crystal & case & method & remark & result \\
\hline
gaseous La(iPr-fmd) & name: (N,N'-diisopropylformamidinato)lanthanum & G0W0@ωB97X-D3(BJ)//ωB97X-D3(BJ) & not checked against measurements; a ground state's spin is unsure & E_B of occupied level 1 (numbered from the HOMO, degenerate levels grouped) 4.7 eV; E_B of occupied level 2 (numbered from the HOMO, degenerate levels grouped) 8.2 eV; E_B of occupied level 3 (numbered from the HOMO, degenerate levels grouped) 10.2 eV; E_B of occupied level 4 (numbered from the HOMO, degenerate levels grouped) 11.1 eV; E_B of occupied level 5 (numbered from the HOMO, degenerate levels grouped) 11.8 eV; E_B of occupied level 6 (numbered from the HOMO, degenerate levels grouped) 12.3 eV \\
gaseous SeF6 & name: selenium hexafluoride & G0W0@ωB97X-D3(BJ)//ωB97X-D3(BJ) & - & E_B of occupied level 1 (numbered from the HOMO, degenerate levels grouped) 16.1 eV; E_B of occupied level 2 (numbered from the HOMO, degenerate levels grouped) 17.0 eV; E_B of occupied level 3 (numbered from the HOMO, degenerate levels grouped) 17.6 eV; E_B of occupied level 4 (numbered from the HOMO, degenerate levels grouped) 18.8 eV \\
gaseous SeMe & name: methylselenium & G0W0@ωB97X-D3(BJ)//ωB97X-D3(BJ) & not checked against measurements & E_B of occupied level 1 (numbered from the HOMO, degenerate levels grouped) 8.7 eV; E_B of occupied level 2 (numbered from the HOMO, degenerate levels grouped) 9.2 eV; E_B of occupied level 3 (numbered from the HOMO, degenerate levels grouped) 10.3 eV; E_B of occupied level 4 (numbered from the HOMO, degenerate levels grouped) 12.2 eV; E_B of occupied level 5 (numbered from the HOMO, degenerate levels grouped) 12.5 eV; E_B of occupied level 6 (numbered from the HOMO, degenerate levels grouped) 15.1 eV \\
gaseous SnH2(AsH3) & name: (arsine)dihydridotin & G0W0@ωB97X-D3(BJ)//ωB97X-D3(BJ) & - & E_B of occupied level 1 (numbered from the HOMO, degenerate levels grouped) 8.0 eV \\
gaseous SeH(OiPr) & name: hydrido(isopropoxo)selenium & G0W0@ωB97X-D3(BJ)//ωB97X-D3(BJ) & - & E_B of occupied level 1 (numbered from the HOMO, degenerate levels grouped) 9.1 eV; E_B of occupied level 2 (numbered from the HOMO, degenerate levels grouped) 10.5 eV; E_B of occupied level 3 (numbered from the HOMO, degenerate levels grouped) 11.7 eV; E_B of occupied level 4 (numbered from the HOMO, degenerate levels grouped) 12.7 eV; E_B of occupied level 5 (numbered from the HOMO, degenerate levels grouped) 13.1 eV; E_B of occupied level 6 (numbered from the HOMO, degenerate levels grouped) 13.6 eV \\
gaseous WF5(OtBu) & name: (tert-butoxo)pentafluorotungsten & G0W0@ωB97X-D3(BJ)//ωB97X-D3(BJ) & not checked against measurements & E_B of occupied level 1 (numbered from the HOMO, degenerate levels grouped) 12.2 eV; E_B of occupied level 2 (numbered from the HOMO, degenerate levels grouped) 13.8 eV; E_B of occupied level 3 (numbered from the HOMO, degenerate levels grouped) 14.1 eV; E_B of occupied level 4 (numbered from the HOMO, degenerate levels grouped) 14.3 eV; E_B of occupied level 5 (numbered from the HOMO, degenerate levels grouped) 14.4 eV; E_B of occupied level 6 (numbered from the HOMO, degenerate levels grouped) 14.4 eV \\
gaseous TaCl4(OEt) & name: tetrachloro(ethoxo)tantalum & G0W0@ωB97X-D3(BJ)//ωB97X-D3(BJ) & not checked against measurements & E_B of occupied level 1 (numbered from the HOMO, degenerate levels grouped) 10.9 eV; E_B of occupied level 2 (numbered from the HOMO, degenerate levels grouped) 11.3 eV; E_B of occupied level 3 (numbered from the HOMO, degenerate levels grouped) 11.5 eV; E_B of occupied level 4 (numbered from the HOMO, degenerate levels grouped) 12.0 eV; E_B of occupied level 5 (numbered from the HOMO, degenerate levels grouped) 12.7 eV; E_B of occupied level 6 (numbered from the HOMO, degenerate levels grouped) 12.7 eV \\
gaseous Ru(allyl)Cl(CO)3 & name: (allyl)tricarbonylchlororuthenium & G0W0@ωB97X-D3(BJ)//ωB97X-D3(BJ) & not checked against measurements & E_B of occupied level 1 (numbered from the HOMO, degenerate levels grouped) 9.4 eV; E_B of occupied level 2 (numbered from the HOMO, degenerate levels grouped) 9.8 eV; E_B of occupied level 3 (numbered from the HOMO, degenerate levels grouped) 9.9 eV; E_B of occupied level 4 (numbered from the HOMO, degenerate levels grouped) 10.5 eV; E_B of occupied level 5 (numbered from the HOMO, degenerate levels grouped) 10.8 eV; E_B of occupied level 6 (numbered from the HOMO, degenerate levels grouped) 11.1 eV \\
gaseous GaMe(SiMe3) & name: methyl(trimethylsilyl)gallium & G0W0@ωB97X-D3(BJ)//ωB97X-D3(BJ) & not checked against measurements & E_B of occupied level 1 (numbered from the HOMO, degenerate levels grouped) 6.6 eV; E_B of occupied level 2 (numbered from the HOMO, degenerate levels grouped) 8.6 eV; E_B of occupied level 3 (numbered from the HOMO, degenerate levels grouped) 9.1 eV; E_B of occupied level 4 (numbered from the HOMO, degenerate levels grouped) 10.9 eV; E_B of occupied level 5 (numbered from the HOMO, degenerate levels grouped) 12.3 eV; E_B of occupied level 6 (numbered from the HOMO, degenerate levels grouped) 12.9 eV \\
gaseous AlH3(py) & name: trihydrido(pyridine)aluminium & G0W0@ωB97X-D3(BJ)//ωB97X-D3(BJ) & - & E_B of occupied level 1 (numbered from the HOMO, degenerate levels grouped) 9.8 eV \\
gaseous AsCl2 & name: arsenic dichloride & G0W0@ωB97X-D3(BJ)//ωB97X-D3(BJ) & not checked against measurements & E_B of occupied level 1 (numbered from the HOMO, degenerate levels grouped) 8.9 eV; E_B of occupied level 2 (numbered from the HOMO, degenerate levels grouped) 11.4 eV; E_B of occupied level 3 (numbered from the HOMO, degenerate levels grouped) 11.8 eV; E_B of occupied level 4 (numbered from the HOMO, degenerate levels grouped) 12.4 eV; E_B of occupied level 5 (numbered from the HOMO, degenerate levels grouped) 12.8 eV; E_B of occupied level 6 (numbered from the HOMO, degenerate levels grouped) 13.5 eV \\
gaseous ZnH(NEtMe) & name: (ethylmethylamido)hydridozinc & G0W0@ωB97X-D3(BJ)//ωB97X-D3(BJ) & - & E_B of occupied level 1 (numbered from the HOMO, degenerate levels grouped) 7.9 eV \\
gaseous InH(OH2) & name: aquahydridoindium & G0W0@ωB97X-D3(BJ)//ωB97X-D3(BJ) & - & E_B of occupied level 1 (numbered from the HOMO, degenerate levels grouped) 7.6 eV \\
gaseous Ru(OAc)2 & name: bis(acetato)ruthenium & G0W0@ωB97X-D3(BJ)//ωB97X-D3(BJ) & not checked against measurements & E_B of occupied level 1 (numbered from the HOMO, degenerate levels grouped) 8.3 eV; E_B of occupied level 2 (numbered from the HOMO, degenerate levels grouped) 8.6 eV; E_B of occupied level 3 (numbered from the HOMO, degenerate levels grouped) 9.1 eV; E_B of occupied level 4 (numbered from the HOMO, degenerate levels grouped) 9.2 eV; E_B of occupied level 5 (numbered from the HOMO, degenerate levels grouped) 9.6 eV; E_B of occupied level 6 (numbered from the HOMO, degenerate levels grouped) 10.9 eV \\
gaseous MoCl4Br & name: bromotetrachloromolybdenum & G0W0@ωB97X-D3(BJ)//ωB97X-D3(BJ) & not checked against measurements & E_B of occupied level 1 (numbered from the HOMO, degenerate levels grouped) 9.5 eV; E_B of occupied level 2 (numbered from the HOMO, degenerate levels grouped) 10.4 eV; E_B of occupied level 3 (numbered from the HOMO, degenerate levels grouped) 10.7 eV; E_B of occupied level 4 (numbered from the HOMO, degenerate levels grouped) 11.2 eV; E_B of occupied level 5 (numbered from the HOMO, degenerate levels grouped) 11.2 eV; E_B of occupied level 6 (numbered from the HOMO, degenerate levels grouped) 11.3 eV \\
gaseous GeCl2(NMe2) & name: dichloro(dimethylamido)germanium & G0W0@ωB97X-D3(BJ)//ωB97X-D3(BJ) & not checked against measurements & E_B of occupied level 1 (numbered from the HOMO, degenerate levels grouped) 8.5 eV; E_B of occupied level 2 (numbered from the HOMO, degenerate levels grouped) 9.3 eV; E_B of occupied level 3 (numbered from the HOMO, degenerate levels grouped) 10.2 eV; E_B of occupied level 4 (numbered from the HOMO, degenerate levels grouped) 11.5 eV; E_B of occupied level 5 (numbered from the HOMO, degenerate levels grouped) 11.8 eV; E_B of occupied level 6 (numbered from the HOMO, degenerate levels grouped) 11.8 eV \\
gaseous NF2Cl & name: chlorodifluoroamine & G0W0@ωB97X-D3(BJ)//ωB97X-D3(BJ) & - & E_B of occupied level 1 (numbered from the HOMO, degenerate levels grouped) 12.2 eV; E_B of occupied level 2 (numbered from the HOMO, degenerate levels grouped) 13.2 eV; E_B of occupied level 3 (numbered from the HOMO, degenerate levels grouped) 13.6 eV; E_B of occupied level 4 (numbered from the HOMO, degenerate levels grouped) 15.9 eV; E_B of occupied level 5 (numbered from the HOMO, degenerate levels grouped) 16.3 eV; E_B of occupied level 6 (numbered from the HOMO, degenerate levels grouped) 16.7 eV \\
gaseous CHFClI & name: chlorofluoroiodomethane & G0W0@ωB97X-D3(BJ)//ωB97X-D3(BJ) & - & E_B of occupied level 1 (numbered from the HOMO, degenerate levels grouped) 10.3 eV; E_B of occupied level 2 (numbered from the HOMO, degenerate levels grouped) 11.7 eV; E_B of occupied level 3 (numbered from the HOMO, degenerate levels grouped) 12.6 eV; E_B of occupied level 4 (numbered from the HOMO, degenerate levels grouped) 13.6 eV; E_B of occupied level 5 (numbered from the HOMO, degenerate levels grouped) 14.5 eV; E_B of occupied level 6 (numbered from the HOMO, degenerate levels grouped) 17.1 eV \\
gaseous C2HF3 & name: trifluoroethylene & G0W0@ωB97X-D3(BJ)//ωB97X-D3(BJ) & - & E_B of occupied level 1 (numbered from the HOMO, degenerate levels grouped) 10.5 eV; E_B of occupied level 2 (numbered from the HOMO, degenerate levels grouped) 14.9 eV; E_B of occupied level 3 (numbered from the HOMO, degenerate levels grouped) 16.2 eV; E_B of occupied level 4 (numbered from the HOMO, degenerate levels grouped) 16.8 eV; E_B of occupied level 5 (numbered from the HOMO, degenerate levels grouped) 16.9 eV; E_B of occupied level 6 (numbered from the HOMO, degenerate levels grouped) 18.2 eV \\
gaseous GaH(NH2)2 & name: diamidohydridogallium & G0W0@ωB97X-D3(BJ)//ωB97X-D3(BJ) & - & E_B of occupied level 1 (numbered from the HOMO, degenerate levels grouped) 9.3 eV \\
gaseous GeH3(OiPr) & name: isopropoxygermane & G0W0@ωB97X-D3(BJ)//ωB97X-D3(BJ) & - & E_B of occupied level 1 (numbered from the HOMO, degenerate levels grouped) 10.2 eV; E_B of occupied level 2 (numbered from the HOMO, degenerate levels grouped) 10.9 eV; E_B of occupied level 3 (numbered from the HOMO, degenerate levels grouped) 12.2 eV; E_B of occupied level 4 (numbered from the HOMO, degenerate levels grouped) 12.5 eV; E_B of occupied level 5 (numbered from the HOMO, degenerate levels grouped) 12.9 eV; E_B of occupied level 6 (numbered from the HOMO, degenerate levels grouped) 13.5 eV \\
gaseous GeMe3(acac) & name: (acetylacetonato)trimethylgermane & G0W0@ωB97X-D3(BJ)//ωB97X-D3(BJ) & - & E_B of occupied level 1 (numbered from the HOMO, degenerate levels grouped) 8.7 eV; E_B of occupied level 2 (numbered from the HOMO, degenerate levels grouped) 9.3 eV; E_B of occupied level 3 (numbered from the HOMO, degenerate levels grouped) 10.1 eV; E_B of occupied level 4 (numbered from the HOMO, degenerate levels grouped) 10.7 eV; E_B of occupied level 5 (numbered from the HOMO, degenerate levels grouped) 11.3 eV; E_B of occupied level 6 (numbered from the HOMO, degenerate levels grouped) 12.3 eV \\
gaseous BF(NH2)2 & name: diaminofluoroborane & G0W0@ωB97X-D3(BJ)//ωB97X-D3(BJ) & - & E_B of occupied level 1 (numbered from the HOMO, degenerate levels grouped) 9.9 eV; E_B of occupied level 2 (numbered from the HOMO, degenerate levels grouped) 11.6 eV; E_B of occupied level 3 (numbered from the HOMO, degenerate levels grouped) 14.1 eV; E_B of occupied level 4 (numbered from the HOMO, degenerate levels grouped) 15.6 eV; E_B of occupied level 5 (numbered from the HOMO, degenerate levels grouped) 15.9 eV; E_B of occupied level 6 (numbered from the HOMO, degenerate levels grouped) 16.0 eV \\
gaseous GaMe2(OCH2CF3) & name: dimethyl(2,2,2-trifluoroethoxo)gallium & G0W0@ωB97X-D3(BJ)//ωB97X-D3(BJ) & - & E_B of occupied level 1 (numbered from the HOMO, degenerate levels grouped) 10.3 eV \\
gaseous FeH(CO) & name: carbonylhydridoiron & G0W0@ωB97X-D3(BJ)//ωB97X-D3(BJ) & not checked against measurements & E_B of occupied level 1 (numbered from the HOMO, degenerate levels grouped) 8.1 eV; E_B of occupied level 2 (numbered from the HOMO, degenerate levels grouped) 9.4 eV; E_B of occupied level 3 (numbered from the HOMO, degenerate levels grouped) 9.8 eV; E_B of occupied level 4 (numbered from the HOMO, degenerate levels grouped) 10.4 eV; E_B of occupied level 5 (numbered from the HOMO, degenerate levels grouped) 10.6 eV; E_B of occupied level 6 (numbered from the HOMO, degenerate levels grouped) 11.9 eV \\
gaseous MoBr2(CO) & name: dibromo(carbonyl)molybdenum & G0W0@ωB97X-D3(BJ)//ωB97X-D3(BJ) & not checked against measurements & E_B of occupied level 1 (numbered from the HOMO, degenerate levels grouped) 8.5 eV; E_B of occupied level 2 (numbered from the HOMO, degenerate levels grouped) 8.7 eV; E_B of occupied level 3 (numbered from the HOMO, degenerate levels grouped) 9.6 eV; E_B of occupied level 4 (numbered from the HOMO, degenerate levels grouped) 10.2 eV; E_B of occupied level 5 (numbered from the HOMO, degenerate levels grouped) 10.6 eV; E_B of occupied level 6 (numbered from the HOMO, degenerate levels grouped) 10.9 eV \\
gaseous Bi(NMe2) & name: (dimethylamido)bismuth & G0W0@ωB97X-D3(BJ)//ωB97X-D3(BJ) & not checked against measurements; a ground state's spin is unsure & E_B of occupied level 1 (numbered from the HOMO, degenerate levels grouped) 7.0 eV; E_B of occupied level 2 (numbered from the HOMO, degenerate levels grouped) 8.0 eV; E_B of occupied level 3 (numbered from the HOMO, degenerate levels grouped) 8.1 eV; E_B of occupied level 4 (numbered from the HOMO, degenerate levels grouped) 9.1 eV; E_B of occupied level 5 (numbered from the HOMO, degenerate levels grouped) 10.7 eV; E_B of occupied level 6 (numbered from the HOMO, degenerate levels grouped) 11.1 eV \\
gaseous InCl2(NH2) & name: amidodichloroindium & G0W0@ωB97X-D3(BJ)//ωB97X-D3(BJ) & - & E_B of occupied level 1 (numbered from the HOMO, degenerate levels grouped) 10.4 eV \\
gaseous GaMe2(OPh) & name: dimethyl(phenoxo)gallium & G0W0@ωB97X-D3(BJ)//ωB97X-D3(BJ) & - & E_B of occupied level 1 (numbered from the HOMO, degenerate levels grouped) 8.1 eV \\
gaseous NbO2Cl & name: chlorodioxoniobium & G0W0@ωB97X-D3(BJ)//ωB97X-D3(BJ) & not checked against measurements & E_B of occupied level 1 (numbered from the HOMO, degenerate levels grouped) 11.3 eV; E_B of occupied level 2 (numbered from the HOMO, degenerate levels grouped) 11.7 eV; E_B of occupied level 3 (numbered from the HOMO, degenerate levels grouped) 11.9 eV; E_B of occupied level 4 (numbered from the HOMO, degenerate levels grouped) 12.3 eV; E_B of occupied level 5 (numbered from the HOMO, degenerate levels grouped) 12.8 eV; E_B of occupied level 6 (numbered from the HOMO, degenerate levels grouped) 13.5 eV \\
gaseous TaF5(SMe2) & name: (dimethyl sulfide)pentafluorotantalum & G0W0@ωB97X-D3(BJ)//ωB97X-D3(BJ) & not checked against measurements & E_B of occupied level 1 (numbered from the HOMO, degenerate levels grouped) 10.9 eV; E_B of occupied level 2 (numbered from the HOMO, degenerate levels grouped) 12.8 eV; E_B of occupied level 3 (numbered from the HOMO, degenerate levels grouped) 14.0 eV; E_B of occupied level 4 (numbered from the HOMO, degenerate levels grouped) 14.1 eV; E_B of occupied level 5 (numbered from the HOMO, degenerate levels grouped) 14.7 eV; E_B of occupied level 6 (numbered from the HOMO, degenerate levels grouped) 15.2 eV \\
gaseous Hf(vinyl)(NMe2)3 & name: tris(dimethylamido)(vinyl)hafnium & G0W0@ωB97X-D3(BJ)//ωB97X-D3(BJ) & not checked against measurements & E_B of occupied level 1 (numbered from the HOMO, degenerate levels grouped) 8.2 eV; E_B of occupied level 2 (numbered from the HOMO, degenerate levels grouped) 8.4 eV; E_B of occupied level 3 (numbered from the HOMO, degenerate levels grouped) 9.3 eV; E_B of occupied level 4 (numbered from the HOMO, degenerate levels grouped) 9.5 eV; E_B of occupied level 5 (numbered from the HOMO, degenerate levels grouped) 11.1 eV; E_B of occupied level 6 (numbered from the HOMO, degenerate levels grouped) 13.0 eV \\